## Ba3NF3 (space group P21/m)
HISS results
calculated Eg (direct): 2.974 eV